DFT results

According to DFT-HSE06, substitutional N at the O site in amorphous InGaZnO₄ quenched at 270 K/ps (at an O site originally bonded to Ga at 1.88 Å, In at 2.08 Å, Zn at 2.28 Å, In at 2.36 Å, Fermi level at the conduction band minimum, against ½N2 and ½O2) (remark: a learned potential made the glass; not checked against measurements, and a related check on crystals missed; one site in one model; includes a lasting rearrangement of the glass) has an E_f (q = +1) of 5.93 eV. According to r2SCAN+rVV10, the reaction GaCl3(g) + H* → GaCl2* + HCl(g) (exchange with a surface group; the two bonds swap partners) at a surface Ge atom next to Si on H-covered Si(001)-2×1 (2.36 nm² cell) (remark: not checked against measurements) has an activation energy from the adsorbed state of 1.09 eV, a TS energy vs. separated reactants of 0.37 eV, a reverse barrier from the adsorbed products of 0.72 eV and an overall barrier height, largest energy difference between any state and a later, higher one, counting desorption of 1.09 eV. At the r2SCAN+rVV10 level, RuO₂(110) from a bare start, with 3.4 O per nm² substituted, each by 2 Cl (1.18 nm² cell) (remark: its electronic state is in doubt) shows a N_broken (back bonds, per cell) of 0.0. At the r2SCAN on HSE06 geometries level, Fe on In's site in bixbyite In2O3 (Ia-3) (charge 0, spin 5/2, on the In site with 6 O at a mean 2.19 Å, about C2 symmetry, nucleus: O with 1 Fe at 2.02 Å and 3 In at 2.21 to 2.24 Å, 2.02 Å from the atom with the most spin, mean of 2 alike) (remark: in a test radical the isotropic part was over 25% off the all-electron value) shows an isotropic hyperfine interaction with the oxygen-17 nucleus of -13.5 MHz and an A_dip(¹⁷O) (A∥ = A_iso + 2A_dip) of -2.58 MHz. At the r2SCAN+rVV10 level, phenol adsorbed on bare NiAl(110) (coverage 1.08 per nm², intact) (remark: this method missed its lab check) shows an adsorption energy (negative if bound) of -0.77 eV. At the HSE06 on r2SCAN geometries level, an O atom (neighbours Ga at 1.83 Å (which has 3 O), Zn at 2.03 Å (5 O), In at 2.20 Å (6 O), In at 2.64 Å (6 O); 2.82 Å from the defect) at an O vacancy (charge +1; the missing O was bonded to 2 In, 1 Ga and 1 Zn; nearest metals Ga at 1.9 Å, In at 2.4 Å, In at 2.5 Å, Zn at 2.5 Å and In at 3.6 Å) in amorphous In-Ga-Zn oxide (In:Ga:Zn = 3:1:1) (remark: not checked against measurements; a learned potential made the glass; it may ionize in a larger cell; this form is never the stable one in HSE06) shows a one-third of the trace of the ¹⁷O hyperfine tensor of -53.2 MHz, a ¹⁷O hyperfine tensor eigenvalue closest to zero of -45.3 MHz, an intermediate-magnitude ¹⁷O A-tensor principal component of -45.5 MHz and a principal ¹⁷O HFCC (largest in magnitude) of -68.7 MHz. At the HSE06 on r2SCAN geometries level, an O atom (bonded to 3 In and 1 Zn at 2.03 to 2.21 Å) in amorphous In-Zn-O with In:Zn = 5:1 (defect-free, quenched sample 1) (remark: such values missed their lab check; a learned potential made the glass; the sign means little, as η is near 1) shows a NQCC C_Q for ¹⁷O of 2.12 MHz. At the r2SCAN+rVV10 level, initially bare GaN(10-10), after adsorbing 6.1 F per nm² (0.99 nm² cell) (remark: a rebuilt layer, which a real surface needn't reach; from a provisional projection) shows a bond-averaged F-Ga ICOHP for added F atoms with Ga coordination number 2 of -4.20 eV and an average F–Ga ICOBI of added F atoms coordinated to 2 Ga of 0.38. According to vdW-DF2, N₂O on Ir(111) precovered with 0.25 ML O in fcc sites, (2×2) cell (coverage 0.98 per nm², reacted: split into N2 (on Ir) and O (on Ir), 1 N-O bond opened) (remark: not checked against measurements; other products may be lower) has a reactive chemisorption energy, gas-phase reference (negative = exothermic) of -1.91 eV. At the scalar-relativistic r2SCAN level, the Br–Ru pair (neutral atoms, isolated) (lowest electronic state found) shows a ΔE from the lowest to the next-lowest electronic configuration found at R = 0.3 Å of 0.10 eV, a ΔE from the lowest to the next-lowest electronic configuration found at R = 0.5 Å of 0.11 eV, a ΔE from the lowest to the next-lowest electronic configuration found at R = 0.8 Å of 0.19 eV, a ΔE from the lowest to the next-lowest electronic configuration found at R = 0.9 Å of 0.29 eV, a ΔE from the lowest to the next-lowest electronic configuration found at R = 1 Å of 0.12 eV and a ΔE from the lowest to the next-lowest electronic configuration found at R = 1.2 Å of 0.27 eV. At the HISS level, vacant O site near the boundary between non-crystalline HfO₂ and non-crystalline InGa₃Zn₂O₈ (0.7 Å into the amorphous InGa3Zn2O8 from interface 1, total charge 0, reaction: the O vacancy + H2 → 2 H on its cations) (remark: one path at one site in one model; an end point may not be fully relaxed; may include a change elsewhere in the stack; not checked against measurements) shows a forward reaction barrier of 1.56 eV. At the rev-vdW-DF2 on r2SCAN+rVV10 geometries level, the reaction Si-CH3 + H2O → Si-OH + CH4 of one molecule with one Si-CH3 bond in hydrogenated amorphous silicon carbide (SiC:H) with 42% H (modelled as Si40C44H60) (at one 1.88 Å bond picked as typical, with the attacked Si bonded to 4 C, and the leaving C to 3 H and 1 Si at angles of 106°, 108° and 120° to the bond) (remark: the same calculation in r2SCAN+rVV10 missed its lab check on reaction energies; the glass is a bond-switching model) shows an overall reaction energy from the separated molecule and glass to the reacted glass and gaseous by-product (negative if exothermic) of -1.15 eV.